First-principles data

With HSE06, we obtain for the point defect S<sub>O</sub> in ZrGeO<sub>4</sub> (space group I4<sub>1</sub>/amd, No. 141) (substituted fraction x = 1/24) an a-axis lattice constant of 6.770 Å, a unit cell dimension c of 6.304 Å, an avg. dopant–NN distance of 2.073 Å and a relative change in volume per atom of 2.797 %.
Calculations on WCoNi<sub>2</sub>Si<sub>5</sub> (space group P3m1, No. 156) with r2SCAN yield an a-axis lattice constant of 3.740 Å, a unit cell dimension c of 9.849 Å, a calculated density of 6.968 g cm⁻³, a nearest-neighbor distance averaged over all atoms of 2.313 Å and a smallest interatomic separation of 2.273 Å.
Calculations on the point defect P<sub>O</sub> (site 3 of 4) in Ba<sub>2</sub>ZnO<sub>3</sub> (space group C2/c, No. 15) (substituted fraction x = 1/12) with HSE06 yield an a-axis lattice constant of 6.067 Å, a cell parameter along the b axis of 11.60 Å, a unit cell dimension c of 12.70 Å, an avg. dopant–NN distance of 2.310 Å and a relative change in volume per atom of 6.344 %.
Calculations on the point defect Bi<sub>Sb</sub> (site 2 of 3) in In<sub>5</sub>AlSb<sub>6</sub> (space group P-4m2, No. 115) (substituted fraction x = 1/24) with HSE06 yield an a-axis lattice constant of 4.615 Å, a unit cell dimension c of 19.26 Å, an average distance from the dopant site to its 4 nearest neighbors of 2.826 Å and a relative change in volume per atom of 0.361 %.